DFT results

Formula	Symmetry	System	Functional	Result
L12 LuPd3	-	(111) slab, 6.9 Å thick film	rev-vdW-DF2	electronic DOS in a window of about ±0.2 eV centered on the Fermi energy 0.527 states/eV per atom
RuFe2Ni	P4/mmm	(110) surface, 4.2 Å film	GGA-PBE	electronic DOS in a window of about ±0.2 eV centered on the Fermi energy 1.364 states/eV per atom; spin polarisation in the vicinity of the Fermi level 9.40 %; maximum local spin moment 2.965 μ_B
fcc Pd	-	(111) slab, 4.5 Å thick film	GGA-PBE	electronic DOS in a window of about ±0.2 eV centered on the Fermi energy 2.340 states/eV per atom
C3MoSi2	Imm2, no. 44	(010) slab, 9.7 Å thick film	DFT-LDA	electronic DOS in a window of about ±0.2 eV centered on the Fermi energy 0.359 states/eV per atom
gold copper antimonide (AuCuSb2)	P-3m1, no. 164	(10-10) slab, 15.1 Å thick film	GGA-PBEsol	electronic DOS in a window of about ±0.2 eV centered on the Fermi energy 0.332 states/eV per atom
PtNiSi2	Pmc21	(010) surface, 17.6 Å film	GGA-PBEsol	electronic DOS in a window of about ±0.2 eV centered on the Fermi energy 0.443 states/eV per atom
α-CTa2	P-3m1, no. 164	(10-10) slab, 13.4 Å thick film	DFT-LDA	electronic DOS in a window of about ±0.2 eV centered on the Fermi energy 0.650 states/eV per atom
L10 AgAu	-	(110) slab, 12.3 Å thick film	PW91	electronic DOS in a window of about ±0.2 eV centered on the Fermi energy 0.297 states/eV per atom